{"formula": "bare InP(001)(2×4) mixed-dimer surface", "case": "neutral B atom on In's site, periodic surface cell, 2.77 nm²", "xc": "r²SCAN+rVV10", "average bond length between B in the outermost atomic layer and its host neighbors [angstrom]": 2.17, "mean length of the B atom's bonds to the host (in the second atomic layer (a fourfold site next to two cations)) [Å]": 2.20, "mean length of the B atom's bonds to the host (in the second atomic layer (a threefold site next to one cation)) [Å]": 2.09, "⟨d(B–host)⟩, layer 4 [angstrom]": 2.05, "mean B-host bond distance (B in the 6th atomic layer) [angstrom]": 2.08}